Calculated properties

a single Al adatom on monolayer MoTe2 by r2SCAN+rVV10 => d_min(adatom–Te) at the lowest-energy adsorption site 2.87 Å, adatom z coordinate at its ground-state site, with the clean surface's topmost atom at z = 0 1.96 Å, Bader charge q in the most favorable site 0.74 e, adatom local spin magnetic moment, magnitude, by Hirshfeld analysis at the energetically most favorable site 0.01 μ_B